Crystal; Space group; Functional; Result
Fe2CrAl; P4/mmm; r2SCAN; worst-axis resistivity scaling figure of merit ρ0 × λ 12.8 ×10⁻¹⁶ Ω m²
La2Pt3Al5; Cmc2_1; r2SCAN; worst-axis resistivity scaling figure of merit ρ0 × λ 65.8 ×10⁻¹⁶ Ω m²
Ba2MgIn3Al4; P-4m2; r2SCAN; worst-axis resistivity scaling figure of merit ρ0 × λ 112 ×10⁻¹⁶ Ω m²
Ni2SnAs; Pmmn; r2SCAN; worst-axis resistivity scaling figure of merit ρ0 × λ 11.1 ×10⁻¹⁶ Ω m²
ThCo2Si2; I4/mmm; r2SCAN; "worst-axis resistivity scaling figure of merit ρ0 × λ 15.7 ×10⁻¹⁶ Ω m²; transport spin polarization 25 %"
Sc3Ir; Cmcm; r2SCAN; worst-axis resistivity scaling figure of merit ρ0 × λ 46.9 ×10⁻¹⁶ Ω m²
Li3Sc3SnGe2; P-62m; r2SCAN; worst-axis resistivity scaling figure of merit ρ0 × λ 95.8 ×10⁻¹⁶ Ω m²
YRuSi3; I4mm; r2SCAN; worst-axis resistivity scaling figure of merit ρ0 × λ 19.5 ×10⁻¹⁶ Ω m²
Y3NiPt2; P2_1/m; r2SCAN; worst-axis resistivity scaling figure of merit ρ0 × λ 26.2 ×10⁻¹⁶ Ω m²
Ba2Au4InAl3; P-4m2; r2SCAN; worst-axis resistivity scaling figure of merit ρ0 × λ 30.8 ×10⁻¹⁶ Ω m²
Hf4CTe5; C2/m; r2SCAN; worst-axis resistivity scaling figure of merit ρ0 × λ 89.1 ×10⁻¹⁶ Ω m²
NiIrS4; P21/c; r2SCAN; worst-axis resistivity scaling figure of merit ρ0 × λ 394 ×10⁻¹⁶ Ω m²
LaNiRuSi2; I-4m2; r2SCAN; worst-axis resistivity scaling figure of merit ρ0 × λ 20.3 ×10⁻¹⁶ Ω m²
Y3MnAl3Si2; P-62m; r2SCAN; worst-axis resistivity scaling figure of merit ρ0 × λ 37.1 ×10⁻¹⁶ Ω m²
Fe2SbS3; Pm; r2SCAN; worst-axis resistivity scaling figure of merit ρ0 × λ 115 ×10⁻¹⁶ Ω m²
HfSnSb; P4/nmm; r2SCAN; worst-axis resistivity scaling figure of merit ρ0 × λ 49.7 ×10⁻¹⁶ Ω m²